Calculated properties

At the r2SCAN ΔSCF on r2SCAN+rVV10 geometries level, a Co atom (bonded to 3 C and N, and to 3 Cu of the surface) of intact adsorbed Co(CO)3(NO) on bare Cu(111) (coverage 1.14 per nm²) (remark: its lab check passed, but had no case like this; its calibration, in a metal, may not carry over; less sure for a transition metal in a compound) shows a Co 2p3/2 binding energy (referenced to the Fermi level, calibrated to one measured line) of 779.60 eV.

At the HSE06 ΔSCF on r2SCAN+rVV10 geometries level, a Co atom (bonded to 5 C and Co) of intact adsorbed dicobalt hexacarbonyl tert-butylacetylene on bare Ge(100) p(2×2) surface with tilted dimers (adsorption density 0.78 nm⁻²) (remark: its lab check passed, but had no case like this; partly dissociated, with a bond stretched by over 18%; its calibration, in a metal, may not carry over; less sure for a transition metal in a compound) shows a Co 2p3/2 core ionization energy (relative to the vacuum level of the surface with no adsorbate, calibrated using one experimental peak) of 785.51 eV.

According to RPBE ΔSCF on r2SCAN+rVV10 geometries, a surface Co atom (bonded to 9 Co, and to S of the adsorbate; 0.1 Å above the adsorbate-free surface's top heavy atom; one of 3 alike) beside reacted SOCl2 (split into S (on Co), O (on Co) and 2 × Cl (on Co)) on bare Co(0001) (coverage 1.19 per nm²) (remark: its calibration, in a metal, may not carry over; other products may be lower; about the mean of a spin-split line) has a Co 2p3/2 binding energy (referenced to the Fermi level, calibrated to one measured line) of 778.17 eV.

At the PBEsol ΔSCF on r2SCAN+rVV10 geometries level, a surface Co atom (bonded to 6 Si, and to Cl and W of the adsorbate; 0.5 Å below the adsorbate-free surface's top heavy atom) beside reacted WOCl4 (split into Cl2OW (on Co and Si), Cl (on Si) and Cl (on Co and Si)) on pristine CoSi2(111) terminated by a complete Si–Co–Si triple layer (adsorption density 0.91 nm⁻²) (remark: its lab check passed, but had no case like this; its calibration, in a metal, may not carry over; other products may be lower) shows a Co 2p3/2 binding energy (referenced to the Fermi level, calibrated to one measured line) of 778.30 eV.